DFT results

Crystal; Case; Theory; Remark; Result
an O vacancy near the interface of amorphous HfO2 on amorphous InGaZn4O7; 2.9 Å into the amorphous InGaZn4O7 from interface 2, total charge 0, reaction: the O vacancy + H2 → 2 H on its cations; HSE; "one path at one site in one model; the reactants have a lower arrangement; not checked against measurements"; energy of the initial state relative to the neutral site alone and H2 in the gas 0.69 eV
O vacancy near the interface of nitrided SiO2 on Si(001); 5.0 Å into the amorphous SiO2 from interface 1, total charge 0, reaction: Si-Si + H2 → Si-H + H-Si; r²SCAN; "one path at one site in one model; not checked against measurements"; "energy of the initial state relative to the neutral site alone and H2 in the gas -0.04 eV; energy of the transition state relative to the neutral site alone and H2 in the gas 2.32 eV; energy of the final state relative to the neutral site alone and H2 in the gas 0.12 eV"
a regular In-O bond near the interface of amorphous Al2O3 on amorphous InGaZnO4; 3.3 Å into the amorphous InGaZnO4 from interface 2, total charge 0, reaction: In-O + H2 → In-H + H-O; r2SCAN+rVV10; "one path at one site in one model; may include a change elsewhere in the stack; not checked against measurements"; "energy of the initial state relative to the neutral site alone and H2 in the gas 0.13 eV; energy of the transition state relative to the neutral site alone and H2 in the gas 1.13 eV"
O-vacancy defect near the interface of an amorphous SiO2 film on amorphous InGaZnO4 (model #2); 6.6 Å into the amorphous InGaZnO4 from interface 1, total charge 0, reaction: the O vacancy + H2 → 2 H on its cations; HSE; "one path at one site in one model; not checked against measurements"; "energy of the initial state relative to the neutral site alone and H2 in the gas 0.57 eV; energy of the transition state relative to the neutral site alone and H2 in the gas 1.82 eV; energy of the final state relative to the neutral site alone and H2 in the gas -0.12 eV"
V_O defect in the interface region of a-Al2O3 on a-InGaZn4O7; 0.2 Å into the amorphous InGaZn4O7 from interface 2, total charge 0, reaction: the O vacancy + H2 → 2 H on its cations; r²SCAN; "one path at one site in one model; not checked against measurements"; "energy of the initial state relative to the neutral site alone and H2 in the gas 0.31 eV; energy of the transition state relative to the neutral site alone and H2 in the gas 1.18 eV; energy of the final state relative to the neutral site alone and H2 in the gas 0.12 eV"
V_O defect in the interface region of a-HfO2 on a-In3GaZn2O8; 0.5 Å into the amorphous In3GaZn2O8 from interface 1, total charge 0, reaction: the O vacancy + H2 → 2 H on its cations; RPBE; "one path at one site in one model; not checked against measurements"; "energy of the initial state relative to the neutral site alone and H2 in the gas 0.78 eV; energy of the transition state relative to the neutral site alone and H2 in the gas 1.88 eV; energy of the final state relative to the neutral site alone and H2 in the gas 1.10 eV"
V_O defect in the interface region of a-Al2O3 on a-In3GaZn2O8; 0.6 Å into the amorphous In3GaZn2O8 from interface 2, total charge 0, reaction: the O vacancy + H2 → 2 H on its cations; RPBE; "one path at one site in one model; not checked against measurements"; energy of the initial state relative to the neutral site alone and H2 in the gas 0.91 eV